Computed values

vdW-DF3-opt1 run on MAX-phase CGaTi2 finished: density of electronic states g(E) within roughly 0.4 eV on either side of the Fermi level = 0.396 states/eV per atom
hybrid DFT (HSE06) run on monoclinic ordered Cd0.8Hg0.2S0.8Te0.2 [Cm, no. 8] finished: V/N = 27.3 Å^3/atom
hybrid DFT (HSE06) run on cubic Ba3Pd4Zn4 [I-43m, no. 217] finished: calculated electronic band gap = 0.00 eV
DFT (PBEsol) run on ε-NTa [P-62m, no. 189], sodium-for-tantalum substitution (6-fold site), 1-in-18 replacement finished: substitution energy = 3.19 eV